Simulation summary

Task: estimate the PET-OMat-S (machine-learned potential) result for a neutral S-on-Se antisite in Cd3SSeTe (space group Imm2) (30-atom cell, from the pure elements).
Answer: formation energy E_f 0.01 eV

Q: What does PBEsol give for a (001) film of Ba2CuO3 (about 13 Å thick (on the ordered crystal's own axes), with Sr for the outermost Ba)?
A: The work function φ is 2.33 eV.

Q: What does LAK give for SnMg2SiN4 (space group Pc)?
A: The orientationally averaged effective hole mass (harmonic average) is 1.191 m_e.

Task: estimate the GFN1-xTB (tight binding) result for the point defect In_W in WNbS4 (space group P-3m1) (16.7% In) (remark: doubtful: it relaxed to a cell whose proportions differ from the given one's by over 8%).
Answer: DOS near E_F (about ±0.4 eV) 0.623 states/eV per atom

Q: What does Tersoff (force field) give for SiGe7 (space group R3)?
A: The atomic volume is 20.6 Å^3/atom.

Task: estimate the LDA result for Mo2P2O (0001) (space group R-3m) (6.2 Å film).
Answer: work function φ 5.05 eV

Q: What does SevenNet-0 (machine-learned potential) give for Zn2SeTe (space group P3m1)?
A: The E_form is -0.58 eV per atom.

Task: estimate the PBE result for the neutral point defect V_Ge (next to 1 Ge and 3 Sn) in SnGeSi (space group P3m1) (24-atom cell, from the pure elements).
Answer: formation energy E_f 1.47 eV

Task: estimate the PBEsol result for a neutral Sb-on-Au antisite (next to 9 Au and 3 Sb) in Au5Sb (space group R32) (24-atom cell) (remark: doubtful).
Answer: DOS near E_F (about ±0.4 eV) 0.322 states/eV per atom

Q: What does r2SCAN+rVV10 give for Zn2AuNi2Ti (110) (space group P4mm) (8.4 Å film) (remark: doubtful)?
A: The work function φ is 4.66 eV.

Measurements on ZnO (P63mc) find an ionisation energy of 7.82 eV (photothreshold).
Task: estimate the PBE result for the (001) surface of rock-salt ZnO (space group Fm-3m) (8.5 Å film).
Answer: ionization energy 5.16 eV

Q: What does PBE give for NiCo2Si6 (100) (space group Immm) (7.6 Å film)?
A: The DOS near E_F (about ±0.2 eV) is 0.548 states/eV per atom.